formula; space group; case; theory; result
rhombohedral BaCuZn₂ intermetallic; #160; -; r²SCAN; "density of states within about 0.2 eV of the Fermi level 0.550 states/eV per atom; mean Fermi velocity 5.543 10⁵ m/s"
L21 YPd₂Sn (110) surface; -; thickness t = 7.1 Å; HSE06; density of states within about 0.2 eV of the Fermi level 0.294 states/eV per atom